At the r²SCAN level, interstitial Ar in ZrSi2 [Cmcm] (most stable site, Ar takes a site of Si and pushes that atom out, Ar next to 2 Zr and 7 Si, host Si displaced off the lattice sites) (remark: rough, from a coarse k-mesh) shows a relaxation volume ΔV_rel of 27.4 Å3.